## V₂ZnGaN (P3m1)
a learned potential, on slabs that it relaxed and DFT didn't results
mean surface energy of the equilibrium shape, from slabs that a learned potential relaxed and DFT didn't: 1.51 J/m²
share of the equilibrium shape on its main form of face, from slabs that a learned potential relaxed and DFT didn't: 37 %
flatness of the equilibrium shape, from slabs that a learned potential relaxed and DFT didn't: 1.16
elongation of the equilibrium shape, from slabs that a learned potential relaxed and DFT didn't: 1
sphericity of the equilibrium shape, from slabs that a learned potential relaxed and DFT didn't: 0.88

## wolframite indium tantalate (P2/c)
a learned potential, on slabs that it relaxed and DFT didn't results
mean surface energy of the equilibrium shape, from slabs that a learned potential relaxed and DFT didn't: 1.36 J/m²
share of the equilibrium shape on its main form of face, from slabs that a learned potential relaxed and DFT didn't: 33 %
flatness of the equilibrium shape, from slabs that a learned potential relaxed and DFT didn't: 1.19
elongation of the equilibrium shape, from slabs that a learned potential relaxed and DFT didn't: 1.28
sphericity of the equilibrium shape, from slabs that a learned potential relaxed and DFT didn't: 0.92

## yttrium fluorosulfide (P6₃/mmc), face: (0 0 1)
a learned potential, on slabs that it relaxed and DFT didn't results
mean surface energy of the equilibrium shape, from slabs that a learned potential relaxed and DFT didn't: 0.85 J/m²
share of the equilibrium shape on its main form of face, from slabs that a learned potential relaxed and DFT didn't: 63 %
flatness of the equilibrium shape, from slabs that a learned potential relaxed and DFT didn't: 1
elongation of the equilibrium shape, from slabs that a learned potential relaxed and DFT didn't: 1.25
sphericity of the equilibrium shape, from slabs that a learned potential relaxed and DFT didn't: 0.86
share of the equilibrium shape on {001}, from slabs that a learned potential relaxed and DFT didn't: 30 %

## Li3LaAs2 (P-3m1), face: (0 0 1)
a learned potential, on slabs that it relaxed and DFT didn't results
mean surface energy of the equilibrium shape, from slabs that a learned potential relaxed and DFT didn't: 0.73 J/m²
share of the equilibrium shape on its main form of face, from slabs that a learned potential relaxed and DFT didn't: 75 %
flatness of the equilibrium shape, from slabs that a learned potential relaxed and DFT didn't: 1.2
elongation of the equilibrium shape, from slabs that a learned potential relaxed and DFT didn't: 1
sphericity of the equilibrium shape, from slabs that a learned potential relaxed and DFT didn't: 0.85
share of the equilibrium shape on {001}, from slabs that a learned potential relaxed and DFT didn't: 21 %